Calculated properties

Crystal	Space group	Case	Theory	Vacuum work function [eV]
AcCoC₂(100) surface	Amm2, No. 38	spin-paired calculation	r²SCAN	2.22